Ba2ZnCd3O6 [C2] was studied in HISS+SOC (remark: doubtful: it includes the strain energy of another functional's geometry), where its energy of mixing ΔE_mix (reference states: BaZn2O3 and BaCd2O3, both in space group Immm) equals 15.78 meV/atom.
Within HISS, ordered PbSe0.5Te0.5 [Pmm2] (+0.8% uniaxial strain along [010]) is found to have a volume of 32.5 Å^3/atom.
Fe6PbSi [P4/mmm] was studied in PBEsol, where its C13 equals 175.6 GPa, its C33 equals 189.7 GPa, its C44 equals 121.3 GPa, its maximum local spin moment equals 2.668 μB, its Poisson's ratio (Hill) equals 0.349 and its polycrystalline P-wave velocity equals 5.291 km s⁻¹.
ordered ScAl0.5Ga0.5 [Fm-3m] was studied in PET-OMat-S (machine-learned potential), where its ΔHf equals -0.50 eV atom⁻¹.
Within Hartree-Fock+SOC, MgGeAs2 [I-42d] (at 1.5 GPa) is found to have a volume of 24.9 Å^3/atom.
Within r2SCAN, ZrCdZn2 [F-43m] is found to have a mass density of 7.811 g/cm^3, a mean nearest-neighbour (NN) spacing of 2.847 Å, a unit-cell parameter a of 6.576 Å and a mean Cd-site bond distance (CN = 8) of 2.847 Å.
Within MEAM (force field), TiPd2 [I4/mmm] (-3% uniaxial strain along [001]) is found to have an E_strained − E_unstrained of 5.965 meV/atom and a longitudinal stress in uniaxial tension (+) or compression (−) of -4.402 GPa.
CuAlSTe [I2_12_12_1] was studied in PBEsol, where its modulus of rigidity (Hill average) equals 28.40 GPa, its Hill-averaged Young's modulus equals 75.09 GPa, its Poisson's ratio (Hill) equals 0.322, its polycrystalline P-wave velocity equals 4.809 km s⁻¹ and its polycrystalline shear wave velocity equals 2.463 km s⁻¹.
zinc-blende ZnS [F-43m] (+6.75% shear strain between [110] and [001]) was studied in BLYP+D3(BJ), where its E_strained − E_unstrained equals 13.27 meV/atom and its tangential stress equals 3.231 GPa.
Within r²SCAN+rVV10, Sn2TeSe4S2 [C2] is found to have a lowest q = 0 optical phonon frequency ν_opt (minus sign if imaginary) of 59.71 cm⁻¹.
Within r2SCAN, Ca4MgTe2S3 [Imm2] is found to have a harmonic mean of the directional hole effective masses of 0.429 m₀ and a Γ-point frequency of the computational cell's topmost phonon branch of 311.8 cm⁻¹.
MgTaRh2 [I4/mmm] was studied in PBEsol, where its volume equals 15.0 Å^3/atom.
Within LDA, MgCdTe2 [Pmc21] is found to have a ΔHf of -0.55 eV atom⁻¹.
Within LDA, Cs2Na2HgAs2 [R-3m] is found to have a ΔHf of -0.48 eV atom⁻¹.
LiAuH2 [R-3m] (+1.5% uniaxial strain along [0001]) was studied in optB88-vdW, where its volume equals 10.8 Å^3/atom.
Within r²SCAN+rVV10, ordered InSe0.5S0.5 [R3m] is found to have a ΔHf of -0.69 eV atom⁻¹.
Zr4Nb4SnGe3 [Amm2] was studied in PET-OMat-S (machine-learned potential), where its incompressibility equals 136 GPa.
BaMg2O3 [Immm] was studied in r2SCAN, where its unit-cell parameter a equals 3.594 Å, its b-axis lattice constant equals 4.165 Å, its unit cell dimension c equals 10.56 Å, its mass density equals 4.915 g/cm^3, its mean nearest-neighbour (NN) spacing equals 2.149 Å and its shortest Mg–X distance (X in the first shell) equals 2.019 Å.
Within PBEsol, MgPb3S4 [C2/m] is found to have a volume of 23.7 Å^3/atom.
CuPd [P3m1] was studied in HSEsol+SOC, where its near-Fermi-level density of states (DOS, window half-width ≈ 0.2 eV) equals 0.400 states/eV per atom and its mean Fermi velocity ⟨vF⟩ equals 7.269 10⁵ m/s.
GaBr2I [C2/m] (at 1 GPa) was studied in B3LYP, where its theoretical minimum vertical band gap equals 4.080 eV.
Within mBJ, LiScNiSi [F-43m] (+1.2% biaxial strain in the (001) plane) is found to have a theoretical band-gap energy of 0.66 eV.
Within PBEsol+SOC, Sc2TiZn3 [Cmmm] is found to have a net magnetic moment μ of 0.13 μ_B/atom.
Within mBEEF, ZrTa2MoSi2 [Cm] is found to have a near-Fermi-level density of states (DOS, window half-width ≈ 0.2 eV) of 0.577 states/eV per atom.
Within PBEsol, In2Al3As3Bi2 [Imm2] is found to have a lowest q = 0 optical phonon frequency ν_opt (minus sign if imaginary) of 20.97 cm⁻¹.
Within PET-OMAD-S (machine-learned potential), Nb3W3AlSn [R3] (remark: without LO-TO splitting) is found to have a highest-frequency Γ mode without LO–TO splitting of 297 cm⁻¹.
Within BEEF-vdW, CoPtSi4 [P4/mmm] (at 3 GPa) is found to have a theoretical band-gap energy of 0.00 eV.
Be2ZnHgS4 [P-42m] was studied in PBEsol, where its Debye characteristic temperature from elastic data equals 350.6 K.
YGaN2 [P-4m2] was studied in GW (G0W0@PBEsol), where its theoretical band-gap energy equals 1.24 eV.
HgZn2SeTe2 [Imm2] (-0.5% uniaxial strain along [010]) was studied in PBEsol, where its theoretical minimum vertical band gap equals 0.215 eV.
CsRbCu4V2S8 [Pm] was studied in r²SCAN+rVV10+SOC (remark: doubtful), where its harmonic mean of the directional hole effective masses equals 1.239 m₀.
SrYScTe4 [P2/m] (+2.4% biaxial strain in the (001) plane) was studied in PET-OMAD-S (machine-learned potential), where its E_strained − E_unstrained equals 7.245 meV/atom and its avg. in-plane stress (+ = tension) equals 1.360 GPa.